Computed values

- A-type Gd₂O₃, -1.5% uniaxial strain along [1-100]: HSE06+D3(BJ) magnetic moment 2.80 Bohr magnetons per atom
- CrPS₄, atomically thin sheet, +0.5% biaxial strain in its plane: DFT-PBE magnetic moment 0.50 Bohr magnetons per atom